DFT results

cubic gallium monophosphide (GaP) (F-43m, cubic), knocked-on phosphorus atom, single 20.6 eV recoil along [-0.2 -1 -0.57] in a 144-atom cell at 0 K, 4-fold Ga coordination, launched 29° from the vector to a bonded neighbour, initial line of flight passing 1.1 Å from the Ga atom 2.1 Å ahead by r2SCAN molecular dynamics (remark: may be off, as a trajectory didn't conserve energy well) → kinetic energy of the primary knock-on atom at 4 fs 18.99 eV, kinetic energy of the primary knock-on atom at 5.04 fs 17.96 eV, kinetic energy of the primary knock-on atom at 8.38 fs 12.99 eV, kinetic energy of the primary knock-on atom at 12.45 fs 8.62 eV, kinetic energy of the primary knock-on atom at 17.02 fs 9.38 eV, kinetic energy of the primary knock-on atom at 25.97 fs 8.07 eV